Computed values

At the r²SCAN level, the (100) TaNb7 surface (I4/mmm, no. 139) (d_slab = 9.2 Å) shows a work function of 4.62 eV.
According to PET-OMAD-S (machine-learned potential), HfIrCuAl (F-43m, no. 216) has a lowest optical phonon at the zone centre (negative if imaginary) of 96.78 cm⁻¹.
At the GGA-PBEsol level, Ir substituting for Ru in Ti4RuAlN2 (P-6m2) (1 in 4) shows a density of states within about 0.4 eV of the Fermi level of 0.541 states/eV per atom.
At the HSE level, the (010) ScCoTiSi2 surface (C2/m, no. 12) (d_slab = 5.8 Å) shows a calculated band gap of 0.00 eV.
At the HSE level, Hf3TaN4 (Pmm2) shows a density of states within about 0.4 eV of the Fermi level of 0.268 states/eV per atom.
According to r²SCAN, CoIrAl6 (Cm, no. 8) has a density of states within about 0.4 eV of the Fermi level of 0.456 states/eV per atom, a spin polarisation near the Fermi level of -16.94 % and a largest spin moment on one atom of 1.552 μB.
At the HSE level, a copper substitutional on ruthenium (next to 4 Al, 6 Ru and 4 Ta) in TaRu5Al4 (P4/mmm, no. 123) (site fraction 1/20) shows a density of states within about 0.4 eV of the Fermi level of 0.341 states/eV per atom.
At the BEEF-vdW level, a silver substitutional on magnesium in Ca2MgZn4Ge3 (P-4m2, no. 115) (site fraction 1/4) (remark: doubtful: it includes the strain energy of another functional's geometry) shows a substitution energy of 0.23 eV.
According to GGA-PBEsol, the (101) tungsten hemiboride surface (I4/mcm, no. 140) (d_slab = 7.2 Å) has a work function of 4.40 eV.
At the r2SCAN+D3(BJ)-ATM level, the (101) Cs2TeI4 surface (I4/mmm, no. 139) (d_slab = 12.9 Å) shows an ionization potential of 5.16 eV.
At the r²SCAN level, a molybdenum substitutional on zirconium in ZrTiSe4 (P2/m, no. 10) (site fraction 1/4) shows a density of states within about 0.4 eV of the Fermi level of 0.250 states/eV per atom, a spin polarisation near the Fermi level of 44.62 %, a net spin moment of the cell of 2.333 μB and a largest spin moment on one atom of 1.692 μB.
At the HSE level, In4AlGaAs2Sb4 (C222) shows a calculated band gap of 0.00 eV.
At the PET-MAD-S 1.6 (machine-learned potential) level, PbSiGe16C2 (Pm, no. 6) shows a formation energy of 0.33 eV per atom.
At the sX-LDA level, an atomically thin sheet of Ca2SCl2 (R-3m, no. 166) (1L) shows an electron affinity of 3.31 eV.
According to r2SCAN+D3(BJ)-ATM, a titanium substitutional on vanadium (next to 8 Pd and 4 V) in V3Pd5 (Cmmm, no. 65) (site fraction 1/12) has a density of states within about 0.4 eV of the Fermi level of 1.065 states/eV per atom.
At the GGA-PBEsol level, the (110) Ba2MgSO6 surface (Fm-3m, no. 225) (d_slab = 5.5 Å) shows a calculated band gap of 1.44 eV.